First-principles data

crystal; theory; remark; work of separation [J m-2]
Al(100)/Ta3N5(023); r2SCAN+rVV10; this method failed a lab check: work of separation; 1.48